First-principles data

According to r²SCAN, an additional molybdenum atom in an a-C:H matrix with 36 atomic percent hydrogen (charge 0, mean over cells' lowest sites) (remark: this method missed its lab check; the glass is a bond-switching model; an electronic state is unsure) has a nearest-neighbour distance from Mo of 1.92 Å.